{"formula": "HfB12(001) slab", "sg": "Fm-3m", "case": "thickness t = 11.0 Å", "xc": "r²SCAN", "density of states within about 0.2 eV of the Fermi energy [states/eV per atom]": 0.145}
{"formula": "MnFe2Ge", "case": "(110) film, about 8 Å thick", "xc": "HSE", "density of states within about 0.2 eV of the Fermi energy [states/eV per atom]": 0.289, "DOS spin polarization near EF [%]": 7.52, "maximum local spin moment [Bohr magnetons]": 3.861}
{"formula": "Hf3Se4", "sg": "C2/m", "case": "(001) surface, 11.8 Å film", "xc": "r²SCAN", "density of states within about 0.2 eV of the Fermi energy [states/eV per atom]": 0.213}
{"formula": "PtPdCu2", "case": "(110) film, about 8 Å thick, with Mg for the outermost Cu", "xc": "HSE", "density of states within about 0.2 eV of the Fermi energy [states/eV per atom]": 0.238}
{"formula": "Mg3Y3Cu2Ga(10-10) slab", "sg": "P-62m", "case": "thickness t = 6.4 Å", "xc": "r2SCAN+D3(BJ)-ATM", "density of states within about 0.2 eV of the Fermi energy [states/eV per atom]": 0.939}
{"formula": "TiTaCu(100) slab", "sg": "P4/nmm", "case": "thickness t = 4.8 Å", "xc": "HSEsol", "density of states within about 0.2 eV of the Fermi energy [states/eV per atom]": 0.648}
{"formula": "YScGe2", "sg": "Pmc21", "xc": "HSE12", "density of states within about 0.2 eV of the Fermi energy [states/eV per atom]": 0.330}
{"formula": "Ti3Ir2Pt", "sg": "P4/mmm", "xc": "r²SCAN", "density of states within about 0.2 eV of the Fermi energy [states/eV per atom]": 0.924}